DFT results

AlB2-type zirconium diboride | HSE06 with spin–orbit coupling | intrinsic thermopower at room temperature with a scattering rate proportional to the density of states -1 μV/K | intrinsic thermopower at 600 K with a scattering rate proportional to the density of states -2 μV/K | intrinsic thermopower at 900 K with a scattering rate proportional to the density of states -4 μV/K
orthorhombic CaMg2CrN4 (space group Pmn2_1, no. 31) | r2SCAN with spin–orbit coupling | intrinsic conductivity normalised by the relaxation time τ at 900 K 7.5e-05 ×10¹⁸ per Ω m s
tetragonal Sr4Bi2O (space group I4mm, no. 107) | r2SCAN and r2SCAN+rVV10 (remark: signs depend on the cell's orientation) | r13 3.17 pm/V | r51 1.21 pm/V | r33 -0.69 pm/V
hexagonal LuAgSi (space group P-62m, no. 189), holes in the valence band | HSE06 with spin–orbit coupling | Seebeck coefficient at 900 K and a carrier concentration of 1e+18 cm⁻³ -10 μV/K | Seebeck coefficient at 900 K and a carrier concentration of 1e+19 cm⁻³ -9 μV/K | Seebeck coefficient at 900 K and a carrier concentration of 1e+20 cm⁻³ -4 μV/K | Seebeck coefficient at 900 K and a carrier concentration of 1e+21 cm⁻³ 53 μV/K
tetragonal PrBi2O4Cl (space group P4/mmm, no. 123) | r2SCAN | frequency of the highest polar LO mode 527 cm-1
tetragonal DyCo2Ge2 (space group I4/mmm, no. 139) | r2SCAN | Dy RMS displacement per axis at 0 K 0.034 Å | Co RMS displacement per axis at 0 K 0.040 Å | Ge RMS displacement per axis at 0 K 0.038 Å
Ag2PO3F (space group C2/c) | r2SCAN with spin–orbit coupling (remark: The undoped crystal's own electrons and holes change the coefficient by 10 μV/K or more up to 10¹⁸ per cm³ at 900 K, and the second set's often at heavier doping and lower temperature too. Those values hang on the gap, and on giving electrons and holes the same relaxation time. r2SCAN usually makes a gap too narrow. HSE06 gives these bands a gap of 2.65 eV; The holes are so heavy that they may hop rather than move in bands, which the calculation assumes) | Seebeck coefficient α at 900 K without doping -725 μV/K
triclinic Ta2VF12 (space group P-1, no. 2) | r2SCAN+U+rVV10 and HSE06 | total (electronic + ionic) dielectric constant 5.0
orthorhombic Ba2MnS3 (space group Pnma, no. 62) | r2SCAN+rVV10 and HSE06 | total (electronic + ionic) dielectric constant 10.9
orthorhombic Ca2PdF6 (space group Cmce, no. 64) | r2SCAN with spin–orbit coupling (remark: The undoped crystal's own electrons and holes change the coefficient by 10 μV/K or more up to 10¹⁸ per cm³ at 900 K, and the second set's often at heavier doping and lower temperature too. Those values hang on the gap, and on giving electrons and holes the same relaxation time. r2SCAN usually makes a gap too narrow. HSE06 gives these bands a gap of 3.76 eV; The holes are so heavy that they may hop rather than move in bands, which the calculation assumes) | Seebeck coefficient α at 900 K without doping -734 μV/K
monoclinic FeV2O6 (space group C2/m, no. 12), at a temperature of 300 K | r2SCAN+U | lattice component of thermal conductivity (κ_l) 4.6 W m⁻¹ K⁻¹ | isotope-pure lattice thermal conductivity (LTC) 4.6 W m⁻¹ K⁻¹ | lattice thermal conductivity including grain-boundary scattering (100 nm grains) 3.9 W m⁻¹ K⁻¹ | thermal diffusivity α (lattice only) 1.7 mm²/s | constant-volume heat capacity 2.68 MJ/(m³ K) | anharmonic phonon linewidth as a percentage of phonon frequency (weighted by heat capacity) 3.3
orthorhombic NbTe3 (space group Cmcm, no. 63) | r2SCAN+rVV10 | nearest-neighbour bond length d(Nb–Te) 2.80 Å
orthorhombic TiTa2C3 (space group Immm, no. 71) | r2SCAN | rms displacement of Ti along the a axis at 298 K 0.056 Å | rms displacement of Ti along the b axis at 298 K 0.054 Å | square root of the c-axis mean-square displacement (MSD) of Ti at 298 K 0.055 Å | rms displacement of Ta along the a axis at 298 K 0.048 Å | rms displacement of Ta along the b axis at 298 K 0.050 Å | square root of the c-axis mean-square displacement (MSD) of Ta at 298 K 0.048 Å
orthorhombic Ca2SnS4 (space group Pnma, no. 62) | r2SCAN and r2SCAN+rVV10 | frequency of the highest polar LO mode 406 cm-1
monoclinic SrTi(AsO4)2 (space group C2/m, no. 12), n-type carriers | HSE06 with spin–orbit coupling | Seebeck coefficient at 900 K and a carrier concentration of 1e+18 cm⁻³ -704 μV/K | Seebeck coefficient at 900 K and a carrier concentration of 1e+19 cm⁻³ -506 μV/K | Seebeck coefficient at 900 K and a carrier concentration of 1e+20 cm⁻³ -308 μV/K | Seebeck coefficient at 900 K and a carrier concentration of 1e+21 cm⁻³ -122 μV/K
Sr2SeS (space group R-3m), at 300 K | r2SCAN+rVV10 | lattice component of thermal conductivity (κ_l) 8.4 W m⁻¹ K⁻¹ | isotope-pure lattice thermal conductivity (LTC) 8.5 W m⁻¹ K⁻¹ | lattice thermal conductivity including grain-boundary scattering (100 nm grains) 5.6 W m⁻¹ K⁻¹ | thermal diffusivity α (lattice only) 6.1 mm²/s | constant-volume heat capacity 1.38 MJ/(m³ K) | anharmonic phonon linewidth as a percentage of phonon frequency (weighted by heat capacity) 0.92
orthorhombic Mg3ZnO4 (space group Pmmm, no. 47) | r2SCAN | mean LO phonon frequency ω_LO 80 meV
Au2SbF8 (space group C2/m) | r2SCAN+rVV10 | nearest-neighbour bond length d(Sb–F) 1.87 Å | nearest-neighbour bond length d(Au–F) 1.91 Å
ZrPtSi (space group Pnma) | HSE06 with spin–orbit coupling | thermoelectric power of the undoped crystal parallel to the c axis at room temperature -50 μV/K | thermoelectric power of the undoped crystal parallel to the c axis at 600 K -43 μV/K | thermoelectric power of the undoped crystal parallel to the c axis at 900 K -44 μV/K
sulvanite-type copper tantalum sulfide (space group P-43m, no. 215), n-type carriers | HSE06 with spin–orbit coupling | Seebeck coefficient at 900 K and a carrier concentration of 1e+18 cm⁻³ -755 μV/K | Seebeck coefficient at 900 K and a carrier concentration of 1e+19 cm⁻³ -557 μV/K | Seebeck coefficient at 900 K and a carrier concentration of 1e+20 cm⁻³ -359 μV/K | Seebeck coefficient at 900 K and a carrier concentration of 1e+21 cm⁻³ -164 μV/K
clinohedrite (CaZnSiO4·H2O), at a temperature of 300 K | r2SCAN | grain-interior phonon thermal conductivity parallel to a at 100 nm grain size 3.3 W m⁻¹ K⁻¹ | intragrain lattice thermal conductivity along b for a grain size of 100 nm 2.3 W m⁻¹ K⁻¹ | grain-interior phonon thermal conductivity parallel to c at 100 nm grain size 3.6 W m⁻¹ K⁻¹
monoclinic lanthanum oxyorthosilicate (La2SiO5) (space group C2/c, no. 15), at a temperature of 300 K | r2SCAN | median mean free path of heat carriers 19 nm | median group velocity v_g of the heat carriers 2.3 km s⁻¹ | median phonon lifetime (heat-carrying modes) 6.9 ps
rhombohedral NiMnTi2O6 (space group R3, no. 146) | r2SCAN+U and HSE06 (remark: signs depend on the cell's orientation) | piezoelectric coefficient e11 -0.26 C m⁻² | piezoelectric coefficient e14 0.02 C m⁻² | piezoelectric coefficient e15 -0.15 C m⁻² | piezoelectric coefficient e22 0.02 C m⁻² | piezoelectric coefficient e31 -0.09 C m⁻² | piezoelectric coefficient e33 0.31 C m⁻²
monoclinic WSb2O6 (space group P2_1, no. 4), at a temperature of 600 K | r2SCAN | ω at 50% κ_ph accumulation 51 cm-1 | ω at 90% κ_ph accumulation 406 cm-1